Computed values

C₁₀H₁₇N₃O₄ in P2₁ | r2SCAN+rVV10 | conduction-band density-of-states effective mass: 7.8 m_0 | CB effective density of states at 300 K: 5.5e+20 cm⁻³ | energy separation to the next conduction band: 0.00 eV | hole effective mass: 15 m_0 | hole density-of-states effective mass: 12 m_0 | effective valence band density of states (300 K): 1e+21 cm⁻³
Ni2SiO4 in Fd-3m | r2SCAN+U | conduction-band density-of-states effective mass: 5.0 m_0 | CB effective density of states at 300 K: 2.8e+20 cm⁻³ | energy offset of the next same-spin conduction band: 0.05 eV | hole effective mass: 2.1 m_0 | hole density-of-states effective mass: 2.4 m_0 | effective valence band density of states (300 K): 9.4e+19 cm⁻³